DFT results

[rigid-ion Morse (force field)] ordered Sn0.5Ge0.5O2 [Cmmm, no. 65], (010)-plane biaxial strain: +3%: min. optical phonon freq. at Γ (imag. as negative) = 129.8 1/cm